tBuCOOH adsorbed on TiN(111), with a full layer of O in the places of the next N, and H on one O in three, undissociated, 1.08 molecules/nm² by vdW-DF2 (remark: not checked against measurements; an idealized termination) => adsorption energy (negative if bound) -0.93 eV